First-principles data

optB88-vdW//r²SCAN+rVV10 run on clean Mo(110) surface, reaction MoCl5 → MoCl4* + Cl* at a full inhibitor layer of pinacolborane (bound by HBpin → BC6H12O2* + ½ H2; 2.6 per nm²), supercell area of 1.54 nm² (remark: not checked against measurements; a product has no bond to the surface, and might desorb) finished: reaction energy (from the separated reactants to the adsorbed products) = -2.01 eV
rev-vdW-DF2 run on elementary step CCN* + * → C2* + N* on Ru(10-15) (remark: not checked against measurements) finished: reaction energy (each species adsorbed separately) = -0.95 eV